First-principles data

rev-vdW-DF2 gives CH3CH2CH2 on the mixed hafnium/nitrogen-terminated HfN (100) surface (remark: the program warned about an electronic state) a shortest bond from adsorbate C to surface Hf of 2.31 Å, a shortest bond from adsorbate H to surface Hf of 2.33 Å and a longest C-C bond length within the adsorbate of 1.54 Å.
r2SCAN+rVV10 predicts that InMe3 adsorbed on hydroxylated monoclinic HfO2(-111), with 2.3 terminal OH and 2.3 bridging OH per nm² (coverage 0.76 per nm², intact) has a shortest bond from adsorbate C to surface Hf of 2.41 Å, a shortest bond from adsorbate In to surface O of 2.22 Å, a largest change in In-C bond length on adsorption of 0.320 Å and a largest change in C-H bond length on adsorption of 0.016 Å.
rev-vdW-DF2 predicts that C2H6 on Si-terminated HfSi(210) (b < c < a setting) has a shortest bond from adsorbate C to surface Hf of 2.83 Å, a longest C-H bond length within the adsorbate of 1.12 Å and a C-C bond length within the adsorbate of 1.52 Å.